Computed values

- F-43m BAs(110) on P-4m2 InGaP2(100) [zincblende (110)]: r²SCAN+rVV10 work of separation 1.68 J/m², shortest distance across 1.92 Å, interface dipole 0.370 eV
- Fm-3m Pt(110) on Pm-3m Ba3SnO(110): r²SCAN+rVV10 work of separation 2.40 J/m², shortest distance across 2.65 Å, contact potential 3.74 eV
- cubic Al(100)/orthorhombic ZnSb(100) interface: r²SCAN+rVV10 (remark: this method failed a lab check: work of separation) work of separation 0.932 J/m²
- I4/mcm Ta2B(101) on P42/mnm ZnSb2O6(100): r²SCAN+rVV10 (remark: this method failed a lab check: work of separation) work of separation 4.13 J/m²
- hexagonal Re(10-10)/rhombohedral LaSb5O12(10-11) interface: r²SCAN+rVV10 (remark: this method failed a lab check: work of separation) work of separation 2.26 J/m²
- cubic BaO(100)/monoclinic As2Te3(100) interface: r²SCAN+rVV10 work of separation 0.333 J/m², shortest distance across 2.13 Å, interface dipole -1.66 eV
- cubic ScPt3(110)/cubic CdS(110) interface: r²SCAN+rVV10 (remark: this method failed a lab check: work of separation) work of separation 2.08 J/m²
- Zn(0001)/TaN-terminated Ta2N(11−21) stack: r²SCAN+rVV10 work of separation 2.58 J/m², contact angle 0 degrees, spacing 2.18 Å
- tetragonal LaOF(101)/orthorhombic BaZnOS(011) interface, fit 2: r²SCAN+rVV10 work of separation 0.714 J/m², shortest distance across 2.03 Å, interface dipole -0.537 eV
- F-43m GaAs(110) on Pm-3m SrZrO3(110), fit 4: r²SCAN+rVV10 work of separation 0.781 J/m², shortest distance across 1.87 Å, interface dipole 1.75 eV
- cubic ZnSe(110)/orthorhombic BaTiO3(010) interface, fit 3: r²SCAN+rVV10 work of separation 0.746 J/m², shortest distance across 1.95 Å, interface dipole 1.08 eV
- P3121 Te(10-10) on Pnnm OsSb2(010): r²SCAN+rVV10 work of separation 0.884 J/m², shortest distance across 2.60 Å, interface dipole -0.205 eV
- orthorhombic Fe3Al2Si4(010)/orthorhombic SrV2O6(001) interface: r²SCAN+rVV10 (remark: this method failed a lab check: work of separation) work of separation 2.08 J/m²
- hexagonal ScAl3C3(0001)/hexagonal ZnO(0001)A interface: r²SCAN+rVV10 work of separation 4.14 J/m², shortest distance across 1.99 Å, interface dipole -1.62 eV
- P-6m2 WN(0001) on Fm-3m CaF2(111): r²SCAN+rVV10 (remark: this method failed a lab check: work of separation) work of separation 0.784 J/m²
- P4/nmm BaHI(001) on I4/mmm Ba4As2O(001): r²SCAN+rVV10 work of separation 0.222 J/m², shortest distance across 3.67 Å, interface dipole 0.101 eV